Computed values

We ran HISS+SOC on the (11-20) surface plane of trigonal LaAlWO6 (P312) (thickness t = 7.6 Å) and found that its IP is 8.32 eV.
When a (001)-cut slab of YScSb2 (film thickness ~8 Å, {110}-oriented with respect to the parent cubic axes, P in place of the outermost Sb) is calculated with DFT (r2SCAN), the IP is 3.63 eV.
We ran DFT-PBEsol on the (100) surface plane of tetragonal RbNa2SbO4 (I-42m) (thickness t = 8.9 Å) and found that its IP is 6.30 eV.
We ran hybrid DFT (HSE06) on the (110) surface plane of gamma-copper iodide (F-43m) (thickness t = 8.4 Å) and found that its IP is 5.61 eV. As measured, CuI (F-43m) has an ionisation energy of 6 eV (photoemission threshold).
We ran WC on the (11-20) surface plane of trigonal Ga4NP3 (P3m1) (thickness t = 9.2 Å) and found that its IP is 5.30 eV.
When the (110) surface plane of orthorhombic LiBi3O4At2 (Amm2) (thickness t = 4.0 Å) is calculated with r2SCAN+D3(BJ), the IP is 5.25 eV.
We ran SCAN on the (11-20) surface plane of hexagonal lead selenide (PbSe) (P6_3/mmc) (thickness t = 8.4 Å) and found that its IP is 4.67 eV.
We ran DFT (r2SCAN) on a 2D form of monoclinic Bi5SbS4Te5 (Cm) (1L nanosheet) and found that its IP is 5.95 eV.